{"formula": "benzotriazole adsorbed on Si(100)-(2×1), with one Cl on each dimer atom", "case": "coverage 0.85 per nm², intact", "xc": "ωB97M-V//r2SCAN+rVV10", "remark": "not checked against measurements", "adsorption energy E_ads (negative = exothermic) [eV]": -0.47}
{"formula": "TiF4 adsorbed on α-quartz SiO2(0001) with 9.7 geminal silanols per nm²", "case": "coverage 0.70 per nm², intact", "xc": "r2SCAN+rVV10", "remark": "this method missed its lab check", "adsorption energy E_ads (negative = exothermic) [eV]": -0.92}
{"formula": "HCOOH(ad) on a Ru(0001) slab preloaded with 1.3 C5H4Et groups per nm²", "case": "1.59 nm² cell", "xc": "optB88-vdW//rev-vdW-DF2", "remark": "the same calculation in rev-vdW-DF2 missed its lab check on clean surfaces", "E_ads (negative if bound) [eV]": -0.80}
{"formula": "GaEt3 adsorbed on amorphous InGaZnO4 with 6.9 OH per nm²", "case": "coverage 0.86 per nm², intact", "xc": "rev-vdW-DF2//r2SCAN+rVV10", "remark": "not checked against measurements; one small patch, and a learned potential made the glass; the surface is metastable, as it has a lower form", "adsorption energy E_ads (negative = exothermic) [eV]": -1.24}
{"formula": "SiH3(NEt2) adsorbed on hydroxylated monoclinic HfO2(-111), with 2.3 terminal OH and 2.3 bridging OH per nm²", "case": "coverage 0.76 per nm², intact", "xc": "RPBE-D3//r2SCAN+rVV10", "remark": "not checked against measurements", "adsorption energy E_ads (negative = exothermic) [eV]": -0.98}
{"formula": "AlMeCl2 adsorbed on bare α-Al2O3(0001)", "case": "coverage 0.73 per nm², intact", "xc": "rev-vdW-DF2//r2SCAN+rVV10", "remark": "not checked against measurements; counts from the monomer, though the vapour can be largely dimers", "adsorption energy E_ads (negative = exothermic) [eV]": -4.60}
{"formula": "AlCl3 adsorbed on fluorinated hexagonal La2O3(0001), with 15.0 F per nm²", "case": "coverage 0.83 per nm², intact", "xc": "rev-vdW-DF2//r2SCAN+rVV10", "remark": "not checked against measurements; one of several forms of this termination; counts from the monomer, though the vapour can be largely dimers; the surface is metastable, as it has a lower form; a bond of the surface opens", "adsorption energy E_ads (negative = exothermic) [eV]": -2.10}
{"formula": "SiF4 adsorbed on the Si-terminated NiSi2(111) surface", "xc": "optB88-vdW//rev-vdW-DF2", "remark": "the same calculation in rev-vdW-DF2 missed its lab check", "E_ads (negative if bound) [eV]": -0.27, "ΔE_f (vs. HF(g), SiH4(g), H2(g)) [eV]": -5.63}
{"formula": "(CH3)3CNH2 on F-precovered Ir(111) (11.6 F/nm²)", "case": "1.03 nm² cell", "xc": "r2SCAN+rVV10//rev-vdW-DF2", "remark": "the same calculation in rev-vdW-DF2 missed its lab check on clean surfaces", "E_ads (negative if bound) [eV]": -4.00, "ΔΔE_ads vs. clean surface (positive = weaker binding) [eV]": -2.17}
{"formula": "Mo(CO)6 adsorbed on amorphous Si3N4 with 4.3 NH2 and 4.3 NH per nm²", "case": "coverage 0.86 per nm², intact", "xc": "CCSD(T)-corrected RPA+rSE//r2SCAN+rVV10", "remark": "not checked against measurements; the cluster correction is less sure than usual; one small patch, and a learned potential made the glass; the surface is metastable, as it has a lower form; at best metastable, as a reacted form is lower in r2SCAN+rVV10", "adsorption energy E_ads (negative = exothermic) [eV]": -0.48}
{"formula": "H2Se adsorbed on the clean anatase TiO2(101) surface", "case": "coverage 0.86 per nm², intact", "xc": "RPBE-D3//r2SCAN+rVV10", "remark": "not checked against measurements", "adsorption energy E_ads (negative = exothermic) [eV]": -0.59}
{"formula": "TaCl5 adsorbed on the clean, buckled-dimer Ge(100)-p(2×2) surface", "case": "coverage 0.78 per nm², intact", "xc": "ωB97M-V//r2SCAN+rVV10", "remark": "the same calculation in r2SCAN+rVV10 missed its lab check", "adsorption energy E_ads (negative = exothermic) [eV]": -2.01}
{"formula": "CF2 on a free-standing WS2 monolayer", "case": "coverage 0.72 per nm², intact", "xc": "r2SCAN+rVV10", "remark": "not checked against measurements", "adsorption energy E_ads (negative = exothermic) [eV]": -0.18}
{"formula": "adsorbed O2 on the clean p(2×2)-reconstructed Si0.5Ge0.5(100) surface with buckled dimers", "case": "coverage 0.82 per nm², intact", "xc": "rev-vdW-DF2//r2SCAN+rVV10", "remark": "the same calculation in r2SCAN+rVV10 missed its lab check; one random arrangement of the alloy; at best metastable, as a reacted form is lower in r2SCAN+rVV10", "adsorption energy E_ads (negative = exothermic) [eV]": -2.28}
{"formula": "H2 adsorbed on Si-terminated ZrSi2(021) (axes c < a < b)", "xc": "RPBE//rev-vdW-DF2", "remark": "the same calculation in rev-vdW-DF2 missed its lab check", "E_ads (negative if bound) [eV]": 0.06}
{"formula": "SiCl4/Cu(110), clean surface", "case": "coverage 0.93 per nm², intact", "xc": "rev-vdW-DF2", "remark": "the same calculation in r2SCAN+rVV10 missed its lab check; at best metastable, as a reacted form is lower in r2SCAN+rVV10", "adsorption energy E_ads (negative = exothermic) [eV]": -0.44}
{"formula": "MoOI2_ads on molybdenum (110)", "xc": "RPBE//rev-vdW-DF2", "remark": "the same calculation in rev-vdW-DF2 missed its lab check; some starts fell apart, so it may be short-lived", "E_ads (negative if bound) [eV]": -4.19, "E_f (vs. Mo(s), HI(g), H2O(g), H2(g)) [eV]": -3.76}
{"formula": "Zr(NMe2)4 adsorbed on bare β-Ga2O3(010)", "case": "coverage 0.73 per nm², intact", "xc": "rev-vdW-DF2//r2SCAN+rVV10", "remark": "not checked against measurements; partly dissociated, with a bond stretched by over 18%; the surface is metastable, as it has a lower form; a bond of the surface opens", "adsorption energy E_ads (negative = exothermic) [eV]": -4.88}
{"formula": "Rh(acac)3(ads) on Rh(111)", "case": "acac: acetylacetonate", "xc": "rev-vdW-DF2", "remark": "this method missed its lab check", "E_ads (negative if bound) [eV]": -2.44, "E_f (vs. Rh(s), CH4(g), H2O(g), H2(g)) [eV]": 14.28}
{"formula": "SiH3(NMe2) adsorbed on a free monolayer of h-BN", "case": "coverage 0.74 per nm², intact", "xc": "HSE06-D3//r2SCAN+rVV10", "remark": "not checked against measurements", "adsorption energy E_ads (negative = exothermic) [eV]": -0.47}
{"formula": "HBr on free-standing monolayer MoS2 with 1/16 of the top-layer S atoms removed", "case": "coverage 0.72 per nm², intact", "xc": "RPBE-D3//r2SCAN+rVV10", "remark": "not checked against measurements", "adsorption energy E_ads (negative = exothermic) [eV]": -0.35}